First-principles data

DFT-r2SCAN predicts that a substitutional selenium impurity at the nitrogen site in TaMoN (P4/nmm) (dopant: Se, 25%) has a density of states within about 0.4 eV of the Fermi level of 0.283 states/eV per atom.
HSE12s predicts that Ba2Ru7O18 (P-1) has a density of states within about 0.4 eV of the Fermi level of 0.319 states/eV per atom.
DFT-PBEsol gives the neutral lanthanum self-interstitial in LaRuIrP2 (P4/nmm) (30-atom host supercell) a density of states within about 0.4 eV of the Fermi level of 0.387 states/eV per atom.
DFT-r2SCAN predicts that a substitutional zirconium impurity (site 2 of 2) in Np (neptunium) (P4/nmm) (1/32 substitution) has a density of states within about 0.4 eV of the Fermi level of 2.319 states/eV per atom.
DFT-HSE06 gives Th3P4-type La3Te4 a density of states within about 0.4 eV of the Fermi level of 0.628 states/eV per atom.
DFT-HSE06 gives gamma-CuTi-type TiAg a density of states within about 0.4 eV of the Fermi level of 0.307 states/eV per atom.
DFT-r2SCAN predicts that Hf2TiCrN4 (I-4m2) (remark: doubtful) has a density of states within about 0.4 eV of the Fermi level of 0.379 states/eV per atom.
DFT-r2SCAN predicts that a neutral B interstitial in MgNi4Zn (F-43m) (24-atom cell) has a density of states within about 0.4 eV of the Fermi level of 0.847 states/eV per atom.
DFT-HSE06 predicts that Ca2Co4Ga5Ge (Cm) (middle pair) has a density of states within about 0.4 eV of the Fermi level of 0.375 states/eV per atom.
DFT (LDA) predicts that ScCo4Sn2Ge4 (I-42m) has a density of states within about 0.4 eV of the Fermi level of 0.538 states/eV per atom.
DFT-PBEsol predicts that a substitutional aluminum impurity at the iridium site (13-fold site) in Ir3Si (I4/mcm) (1/24 substitution) has a density of states within about 0.4 eV of the Fermi level of 0.543 states/eV per atom.
DFT-PBEsol gives a substitutional indium impurity at the antimony site in SrRu4Sb12 (Im-3) (1/24 substitution) a density of states within about 0.4 eV of the Fermi level of 0.560 states/eV per atom.
DFT-r2SCAN predicts that RuIr3 (Pm-3m) has a density of states within about 0.4 eV of the Fermi level of 0.857 states/eV per atom.
AM05 predicts that MgHf4N5 (I4/m) has a density of states within about 0.4 eV of the Fermi level of 0.205 states/eV per atom.
DFT (LDA) gives S substituting for C in V4ZnGeC2 (P-6m2) (1 in 8) a density of states within about 0.4 eV of the Fermi level of 0.668 states/eV per atom.
DFT-HSE06 gives a substitutional tin impurity at the aluminum site (site 4 of 4) in WMoPtAl9 (P312) (1/27 substitution) a density of states within about 0.4 eV of the Fermi level of 0.319 states/eV per atom.
DFT-PBEsol gives Hf5MnSb2 (I4/mcm) a density of states within about 0.4 eV of the Fermi level of 0.879 states/eV per atom, a spin polarisation near the Fermi level of 7.52 % and a largest spin moment on one atom of 0.987 μB.
DFT-r2SCAN predicts that a substitutional boron impurity at the carbon site (next to 2 Nb and 2 Si) in NbSi2C3 (Cm) (1/15 substitution) has a density of states within about 0.4 eV of the Fermi level of 0.274 states/eV per atom.
DFT-PBEsol gives a substitutional gold impurity at the palladium site in Pt9Pd2Sb (P4/mmm) (1/8 substitution) a density of states within about 0.4 eV of the Fermi level of 1.176 states/eV per atom.
WC gives a substitutional chlorine impurity at the oxygen site in Y3O (R-3c) (1/8 substitution) a density of states within about 0.4 eV of the Fermi level of 1.102 states/eV per atom.
DFT-PBEsol predicts that neutral antisite nickel on the germanium sublattice (site 1 of 3) in Pd2Ni12Ge7 (P-6) (42-atom host supercell) has a density of states within about 0.4 eV of the Fermi level of 0.661 states/eV per atom, a spin polarisation near the Fermi level of -8.74 %, a net spin moment of the cell of 1.597 μB and a largest spin moment on one atom of 0.606 μB.
r²SCAN+SOC predicts that a substitutional molybdenum impurity at the niobium site in Zr3NbN4 (R-3m) (1/4 substitution) has a density of states within about 0.4 eV of the Fermi level of 0.344 states/eV per atom.
DFT-PBEsol predicts that a substitutional gold impurity at the nickel site in Co2Pt3Ni (P4/mmm) (dopant: Au, 12.5%) has a density of states within about 0.4 eV of the Fermi level of 1.201 states/eV per atom, a spin polarisation near the Fermi level of -45.52 %, a net spin moment of the cell of 44.46 μB and a largest spin moment on one atom of 1.958 μB.
DFT-r2SCAN predicts that Ti2W3N5 (P-6m2) has a density of states within about 0.4 eV of the Fermi level of 0.284 states/eV per atom.